First-principles data

When one impact of a neutral 50 eV Ar atom on Si(100)-(2×1):H with one H per dimer Si atom (incident at 55° from the normal, on a line that passes 1.07 Å from H 1.4 Å above the top and 1.85 Å from Si at the top, slab at 0 K) is calculated with r2SCAN molecular dynamics (remark: not checked against measurements; one trajectory, not a mean), the rotational and vibrational kinetic energy of the SiH2 ejected from the front (as it comes clear) is 0.59 eV.